DFT results

monoclinic Li₂CrP₂O₈ in Cc, monoclinic by r2SCAN+U shifted to the HSE06 gap → calculated blueshift of the absorption onset from the bandgap 0.04 eV, direct absorption edge (α = 10 μm⁻¹) 2.51 eV, 589 nm absorption coefficient due to k-conserving transitions 6.3 per μm, ideal solar cell efficiency η (thickness L = 0.5 μm, direct absorption) 24.2 %
moschelite (mercurous iodide) by r2SCAN+rVV10 shifted to the HSE06 gap → calculated blueshift of the absorption onset from the bandgap 0.45 eV, direct absorption edge (α = 10 μm⁻¹) 2.70 eV, 589 nm absorption coefficient due to k-conserving transitions 0.00 per μm, ideal solar cell efficiency η (thickness L = 0.5 μm, direct absorption) 8.1 %